First-principles data

HSEsol run on Na4TlI5 [Immm], (010) surface, 13.2 Å film finished: ionization energy = 6.14 eV
r2SCAN+D3(BJ)-ATM run on RbScTe2 [R-3m], (11-20) surface, 4.3 Å film finished: ionization energy = 5.00 eV
HSE06 run on KAgC2 [P4/mmm, tetragonal], (110) face, 6.0 Å film finished: ionization energy = 5.97 eV
vdW-DF-cx run on KNa2VO4 [I-42m], (100) surface, 8.6 Å film finished: ionization energy = 5.86 eV